First-principles data

formula & space group & method & lattice constant a [Å] & lattice constant c [Å] & density [g/cm³] & mean distance to the nearest neighbour [Å] & shortest distance from Se to its first shell of neighbours [Å] & longest distance from Se to its first shell of neighbours [Å] \\
\hline
InSbSe2Te & R3m & PBE+D3(BJ) & 4.121 & 28.05 & 6.305 & 2.853 & 2.811 & 3.005 \\